DFT results

According to HSE06-D3(BJ)//r²SCAN+rVV10, the reaction Ru(tmm)(CO)3 → Ru(tmm)(CO)2* + CO (Ru(tmm)(CO)3 = tricarbonyl(trimethylenemethane)ruthenium) at a full inhibitor layer of HCOOH (bound by HCOOH + OH* → CHO2* + H2O; 4.1 per nm²) on a-SiO2 with an OH site density of 4.1 sites/nm² (1.45 nm² cell) (remark: not checked against measurements; an unconfirmed saddle; one patch of a glass that a learned potential made; the slab has a lower form) has a transition-state energy (relative to the separated reactants) of 1.27 eV, an activation barrier (from the adsorbed state) of 1.86 eV and a shift of the transition-state energy by the inhibitor (inhibited less uninhibited surface, each at its best site) of 0.33 eV.